Computed values

Within r²SCAN, a C(Si) center in GeSi₃ (P4̄m2) (ordered alloy, Wyckoff 1c, site NN: 4 Si, d_avg = 2.36 Å) (remark: may be far off, from a poor partition) is found to have a Q_Bader(C), q = 0 of -2.49 e.

Within GGA-PBEsol, C on O's site in a stack of amorphous HfO2 between Ti3AlC(001) electrodes (in the electrode's outer plane at interface 1, at a site bonded to 1 Al + 2 Hf, 7.2×10¹³ per cm²) (remark: one site in one model; the defect moves or rebonds away from this site) is found to have a Q_Bader(C) of -2.43 e.

Within r²SCAN, a C(Ge) center in alpha-quartz GeO₂ (remark: this charge state isn't settled) is found to have a Q_Bader(C), q = +3 of 2.43 e, a Q_Bader(C), q = +2 of 2.42 e and a Q_Bader(C), q = +1 of 2.45 e.

Within r²SCAN+rVV10, a neutral C atom on N's site in bare GaN(112̄0) (cell cross-section 1.14 nm² parallel to the surface) is found to have a Bader charge of the C atom (in the top atomic layer) of -1.24 e, a Bader charge of the C atom (in the second atomic layer) of -1.49 e, a Bader charge of the C atom (in the third atomic layer) of -1.50 e, a Bader charge of the C atom (in the fourth atomic layer) of -1.50 e and a Bader charge of the C atom (in the fifth atomic layer) of -1.50 e.

Within r²SCAN+rVV10, a neutral C atom on As's site in clean GaAs(111)A-2×2 (1.66 nm² cell) (remark: a carrier lies partly on the slab's underside) is found to have a Bader charge of the C atom (in the second atomic layer (a fourfold site)) of -1.49 e, a Bader charge of the C atom (in the second atomic layer (a threefold site)) of -1.23 e, a Bader charge of the C atom (in the fourth atomic layer) of -1.43 e and a Bader charge of the C atom (in the sixth atomic layer) of -1.44 e.

Within r²SCAN, C on P's site in zinc-blende BP (F-43m) is found to have a Q_Bader(C), q = -1 of -1.88 e.

Within r²SCAN+rVV10, a neutral C atom on P's site in clean InP(001)-(2×4) with surface heterodimers (cell cross-section 2.77 nm² parallel to the surface) (remark: a carrier lies partly on the slab's underside) is found to have a Bader charge of the C atom (in the third atomic layer) of -1.36 e, a Bader charge of the C atom (in the fifth atomic layer) of -1.38 e and a Bader charge of the C atom (in the seventh atomic layer) of -1.37 e.

A Cᵢ center in rutile TiO₂ (P4₂/mnm) was studied in r²SCAN (remark: this charge state isn't settled), where its Q_Bader(C), q = +4 equals 2.35 e and its Q_Bader(C), q = 0 equals 0.67 e.